DFT results

RPBE gives H-doped Σ5 (210)[001] symmetric tilt grain boundary in fcc Rh (solute coverage 1.24 atoms/nm²) (remark: the same calculation in r2SCAN missed its lab check) a strongest-binding-site segregation energy, relative to the most stable site in bulk Rh (negative if bound) of -0.39 eV.